Calculated properties

Crystal & Symmetry & System & Method & Remark & Result \\
\hline
Ir1 Mg3 Rh2 & Cmmm & - & PET-OMat-S (machine-learned potential) & - & softest optical mode frequency at q = 0 (negative if unstable) 36.81 cm⁻¹ \\
F1 Ti1 & R$\bar{3}$m & under an applied pressure of 3 GPa & rVV10 & - & softest optical mode frequency at q = 0 (negative if unstable) 140.5 cm⁻¹ \\
Mg3Hg2Te5 & R3m & - & r²SCAN+SOC & - & effective mass of electrons 0.08 mₑ \\
Bi3 Ga3 Se2 Te4 & P$\bar{1}$ & - & PET-OMAD-S (machine-learned potential) & - & E$_{f}$ -0.24 eV per atom \\
Ta2WCN2 & Pm & - & GGA-PBEsol & without LO-TO splitting & highest-frequency Γ mode without LO–TO splitting 764 cm⁻¹ \\
Ca3PIBr2 & P4/mmm & - & HSE06 hybrid DFT & - & average volume per atom 30.7 Å3/atom \\
In3AuO6 & P-1 & - & r2SCAN meta-GGA & - & computed VBM–CBM gap 1.66 eV \\
NiPt3Si8 & Pm-3m & - & vdW-DF2 & - & computed VBM–CBM gap 0.00 eV \\